1. Li4HF3 (space group Pm-3m), -0.75% uniaxial strain along [111]: PBEsol electron band mass 1.25 m₀
2. Mo3WTe8 (space group Imm2), +1.5% biaxial strain in the (010) plane, other dimensions held: rev-vdW-DF2 (remark: doubtful) electron band mass 0.53 m₀